DFT results

A free-standing 1.13 nm thick (110) film of MoSi2 (I4/mmm) (5 atomic layers, with 5.6 N atoms/nm² adsorbed in an ordered layer on the top face, 300 K, current along [1-1-1]) was studied in DFT-r2SCAN (remark: not checked against measurements), where its width-normalized ballistic conductance equals 3.96 G₀/nm, its Sharvin conductance per unit area equals 0.271 ×10¹⁵ S/m², its ballistic conductance per unit area relative to bulk equals 2.01, its fraction of bulk conductivity at the same constant scattering time equals 0.994 and its G_bal/G_bal,clean along the same crystal direction equals 0.863.
Within PBEsol on rescaled r2SCAN geometries, a free-standing 0.68 nm thick (110) film of WSi2 (I4/mmm) (3 atomic layers, with 5.6 Cl atoms/nm² adsorbed in an ordered layer on the top face, 300 K, current along [1-10]) (remark: not checked against measurements) is found to have a width-normalized ballistic conductance of 5.43 G₀/nm, a Sharvin conductance per unit area of 0.618 ×10¹⁵ S/m², a ballistic conductance per unit area relative to bulk of 4.50, a fraction of bulk conductivity at the same constant scattering time of 2.10, a majority-spin fraction of the ballistic conductance of 49 % and a G_bal/G_bal,clean along the same crystal direction of 0.741.
A free-standing (0001) slab, 1.75 nm thick, of hexagonal MoP (No. 187) (11 atomic planes, Mo termination on each side, ordered O adsorption on the top surface at 5.5 atoms nm⁻², [1-100] transport at 300 K) was studied in RPBE on rescaled r2SCAN geometries (remark: not checked against measurements), where its width-normalized ballistic conductance equals 12.3 G₀/nm, its Sharvin conductance per unit area equals 0.541 ×10¹⁵ S/m², its ballistic conductance per unit area relative to bulk equals 0.906, its fraction of bulk conductivity at the same constant scattering time equals 0.590 and its G_bal/G_bal,clean along the same crystal direction equals 0.893.
A free-standing (110) slab, 0.43 nm thick, of cubic Al3Sc (No. 221) (3-atomic-layer slab, Al termination on both surfaces, 300 K, current ∥ [1-10]) was studied in RPBE on rescaled r2SCAN geometries (remark: not checked against measurements; functionals differ widely on its moments), where its ballistic electrical conductance per unit width with a rigid -0.2 eV shift of the Fermi level equals 3.84 G₀/nm, its ballistic electrical conductance per unit width with a rigid -0.1 eV shift of the Fermi level equals 3.62 G₀/nm, its ballistic electrical conductance per unit width with a rigid +0.1 eV shift of the Fermi level equals 2.85 G₀/nm and its ballistic electrical conductance per unit width with a rigid +0.2 eV shift of the Fermi level equals 2.94 G₀/nm.